DFT results

When caesium hexafluoromanganate(IV) (Fm-3m, #225) is calculated with r²SCAN + SOC, the spin magnetisation is 0.20 T.